| formula | symmetry | case | theory | remark | result |
|---|---|---|---|---|---|
| 2H-GaAgO2 | - | -1.2% (0001) biaxial strain | DFT-PBE | doubtful | hole mass (harmonic mean over directions) 1.357 m_e |
| Au2Se3 | Fdd2, No. 43 | - | SevenNet-l3i5 (machine-learned potential) | - | lowest optical phonon at the zone centre (negative if imaginary) 38.03 cm⁻¹ |
| Si3GeSn2 | Imm2 | - | SCAN | - | volume 25 Å³ per atom |
| SrCdAlSi2 | P3m1 | - | DFT (LDA) | - | density of states within about 0.2 eV of the Fermi level 0.409 states/eV per atom |